Crystal & Case & Functional & Remark & Result \\
\hline
Ba-doped polar orthorhombic ZrO2 (Pca2₁) with Ba on 3.12% of cation sites and charge-compensating vacancies on 1.56% of O sites & lattice-matched to the polar phase's (001) plane under +1% biaxial strain, own minimum-energy orientation, cation disorder from a single Zr31BaO63 SQS & PBEsol & not checked against measurements & energy relative to the polar orthorhombic Pca2_1 film -5.1 meV per formula unit \\
SiCH3 adsorbed on Si-terminated hexagonal MoSi2(10-11) & - & optB88-vdW//rev-vdW-DF2 & the same calculation in rev-vdW-DF2 missed its lab check & formation energy E_f with respect to gaseous CH4, SiH4 and H2 -0.58 eV \\